First-principles data

OsAl (Pm-3m), Zr migration by the vacancy mechanism, on Al's site, paired with a vacancy of Al
functional: r²SCAN
remark: not checked against measurements; an upper bound; activation energies built on it missed their lab check
migration energy for three-dimensional diffusion: 4.20 eV
peak energy of the highest impurity–vacancy exchange step, measured from the most strongly bound impurity–vacancy pair: 4.16 eV

HfC (Fm-3m), Ge migration by the vacancy mechanism, on Hf's site, paired with a vacancy of Hf
functional: optB86b-vdW on r²SCAN geometries
remark: not checked against measurements; activation energies built on it missed their lab check
migration energy for three-dimensional diffusion: 5.26 eV
peak energy of the highest impurity–vacancy exchange step, measured from the most strongly bound impurity–vacancy pair: 2.04 eV

TaSi2 (P6222), Hf migration by the vacancy mechanism, on Ta's site, paired with a vacancy of Ta
functional: r²SCAN
remark: not checked against measurements; an upper bound; activation energies built on it missed their lab check
migration energy along [001]: 5.82 eV
Em (3D), upper bound: 5.84 eV
peak energy of the highest impurity–vacancy exchange step, measured from the most strongly bound impurity–vacancy pair: 4.97 eV

NiSi2 (Fm-3m), Be diffusing interstitially
functional: PBEsol on r²SCAN geometries
remark: not checked against measurements
migration energy for three-dimensional diffusion: 0.84 eV
highest saddle-point energy along the Be diffusion path relative to bulk Be: 3.27 eV

ZrC (Fm-3m), W diffusing interstitially
functional: PBEsol on r²SCAN geometries
remark: not checked against measurements
migration energy for three-dimensional diffusion: 1.03 eV
highest saddle-point energy along the W diffusion path relative to bulk W: 10.00 eV

NiSi (Pnma), vacancy-mediated Sb diffusion, replacing silicon, paired with a silicon vacancy, b the shortest and c the longest axis
functional: optB86b-vdW on r²SCAN geometries
remark: not checked against measurements; an upper bound; activation energies built on it missed their lab check
migration energy along [010]: 1.49 eV
Em (3D), upper bound: 1.78 eV
peak energy of the highest impurity–vacancy exchange step, measured from the most strongly bound impurity–vacancy pair: 0.78 eV

zinc-blende AlAs (F-43m), Sn diffusing interstitially, path: the lowest for long-range travel, charge +2
functional: r²SCAN
remark: not checked against measurements
diffusion barrier: 0.95 eV

diffusion of the pair of substitutional P and a vacancy on Al sites in bulk Al3Sc
functional: r²SCAN
remark: this method missed its lab check
migration barrier Em: 1.29 eV

A-type La2O3, vacancy-mediated Sc diffusion on the La sublattice, path: the lowest for long-range travel within one plane, charge -3
functional: HSE
remark: not checked against measurements
diffusion barrier: 1.77 eV

TaN (P-62m), Os migration by the interstitial mechanism
functional: RPBE on r²SCAN geometries
remark: not checked against measurements
migration energy along [001]: 2.72 eV
Em (3D), upper bound: 3.41 eV

NbAl3 (I4/mmm), vacancy-mediated Sn diffusion, occupying the Al lattice site, associated with a missing Al atom
functional: r²SCAN
remark: not checked against measurements; activation energies built on it missed their lab check
migration barrier within the (001) plane: 1.14 eV
Em (3D), upper bound: 1.79 eV
peak energy of the highest impurity–vacancy exchange step, measured from the most strongly bound impurity–vacancy pair: 1.01 eV

WN (Pm-3m), Zr diffusing interstitially
functional: RPBE on r²SCAN geometries
remark: not checked against measurements; a lower path may be missing
migration energy for three-dimensional diffusion: 6.14 eV
highest saddle-point energy along the Zr diffusion path relative to bulk Zr: 5.16 eV

zircon (ZrSiO4), He diffusing interstitially, path: the lowest for long-range travel along one line, charge 0
functional: r²SCAN
remark: not checked against measurements
diffusion barrier: 0.05 eV
activation volume for migration (positive when the barrier increases with pressure): 0.2 Å^3
biaxial strain sensitivity of the activation energy for migration, (001) plane, tension positive: -10 meV/%
strain sensitivity of the diffusion (migration) barrier, ∂Em/∂ε, uniaxial stress along [100], tension positive: -5 meV/%

diffusion of the pair of substitutional P and a vacancy on Ti sites along the (113) twin boundary in C54 TiSi2, a shortest, c longest
functional: GGA-PBEsol
remark: not checked against measurements; a path might leave an antisite behind; may depend on the cell's width; a lower path may exist
Ea for in-plane migration perpendicular to [1-10]: 4.90 eV

MoSi2 (I4/mmm), vacancy-mediated Y diffusion, occupying the Mo lattice site, associated with a missing Mo atom
functional: optB86b-vdW on r²SCAN geometries
remark: not checked against measurements; an upper bound; activation energies built on it missed their lab check
migration barrier within the (001) plane: 5.47 eV
Em (3D), upper bound: 8.18 eV
peak energy of the highest impurity–vacancy exchange step, measured from the most strongly bound impurity–vacancy pair: 5.47 eV

Hf (P63/mmc), vacancy-mediated vanadium diffusion, occupying the Hf lattice site, associated with a missing Hf atom
functional: r²SCAN
remark: not checked against measurements
migration barrier within the (001) plane: 0.74 eV
Em (3D), upper bound: 0.75 eV
peak energy of the highest impurity–vacancy exchange step, measured from the most strongly bound impurity–vacancy pair: 0.74 eV
Eb(solute–vacancy), with Eb > 0 for attraction: 0.06 eV

VN (P-6m2), Sn migration by the interstitial mechanism
functional: PBEsol on r²SCAN geometries
remark: not checked against measurements
migration barrier within the (001) plane: 2.14 eV
highest saddle-point energy along the Sn diffusion path relative to bulk Sn: 17.96 eV

IrSi (Pnma), vacancy-mediated Au diffusion, replacing silicon, paired with a silicon vacancy, b the shortest and c the longest axis
functional: RPBE on r²SCAN geometries
remark: not checked against measurements; activation energies built on it missed their lab check
migration energy along [010]: 1.00 eV
Em (3D), upper bound: 1.96 eV
peak energy of the highest impurity–vacancy exchange step, measured from the most strongly bound impurity–vacancy pair: 0.27 eV

alpha-quartz GeO2 (P3121), Mo migration by the interstitial mechanism, path: the lowest for long-range travel along one line, charge +2
functional: r²SCAN
remark: not checked against measurements
diffusion barrier: 1.27 eV

ZrSi2 (Cmcm), Ir diffusing interstitially, lattice parameters ordered b > a > c
functional: r²SCAN
remark: not checked against measurements
migration energy along [100]: 3.39 eV
upper limit of the migration energy within the (010) plane: 3.45 eV
Em (3D), upper bound: 6.11 eV
highest saddle-point energy along the Ir diffusion path relative to bulk Ir: 2.14 eV

Al3Ni (Pnma), Ni_Al-V_Al pair
functional: RPBE
remark: the same calculation in r2SCAN missed its lab check on diffusion in compounds; its lowest form is Ni vacancy plus 2 × Ni on Al's site; a lower path may exist; the path runs obliquely to this direction
migration barrier along b: 1.02 eV
E_f + Em for diffusion along [010], stoichiometric crystal at 300 °C: 3.14 eV
migration barrier along the b axis relative to the lowest metastable state on the path: 0.90 eV
transition-state energy for migration along the b axis, referenced to the unreconstructed defect: 0.87 eV

Ta2AlC (P63/mmc), Ni diffusing interstitially
functional: r²SCAN
remark: not checked against measurements
migration barrier within the (001) plane: 1.01 eV
Em (3D), upper bound: 7.31 eV
highest saddle-point energy along the Ni diffusion path relative to bulk Ni: 0.98 eV

diffusion of the interstitial H along the Σ5 (310)[001] symmetric tilt grain boundary in θ-CuAl2
functional: r²SCAN
remark: not checked against measurements
migration barrier along [001]: 0.09 eV
migration barrier along [1-30]: 0.60 eV
minimum migration barrier over directions, relative to the bulk value: -0.01 eV
migration barrier in the easiest direction minus the bulk's, plus the segregation energy: 0.01 eV

diffusion of the pair of substitutional As and a vacancy on Si sites along the Σ11 (113)[1-10] symmetric tilt grain boundary in fluorite CoSi2
functional: GGA-PBEsol
remark: not checked against measurements; a lower path may exist
migration barrier along [1-10]: 2.04 eV
migration barrier along [33-2]: 2.48 eV
minimum migration barrier over directions, relative to the bulk value: 0.28 eV
migration barrier in the easiest direction minus the bulk's, plus the segregation energy: -1.50 eV